DFT results

LAK on r2SCAN geometries predicts that a Ga atom (bonded to 4 O; to 5 O without the defect; 3.92 Å from the defect) at an O vacancy (charge 0; the missing O was bonded to 2 In and 2 Zn; nearest metals In at 1.6 Å, In at 1.8 Å, Zn at 2.3 Å, Zn at 2.5 Å and Zn at 3.2 Å) in a-In–Ga–Zn–O with cation ratio In:Ga:Zn = 3:1:1 (remark: such values missed their lab check; a learned potential made the glass; includes a lasting rearrangement of the glass) has a quadrupole interaction constant C_Q of the ⁷¹Ga nucleus of -13.3 MHz.